We ran r2SCAN on the Σ13 (320)[001] symmetric tilt grain boundary in diamond-cubic Si and found that its minimum Si-Si separation is 2.30 angstrom.